{"compound": "tin lead silicide Sn2Pb3Si3", "space_group": "R3m", "method": "PBEsol", "V/N [Å³/atom]": 32.5}
{"compound": "AlAsIn2P2", "space_group": "Cm", "system": "under uniaxial strain of -2% in the [010] direction", "method": "PBE0", "calculated electronic band gap [eV]": 2.40}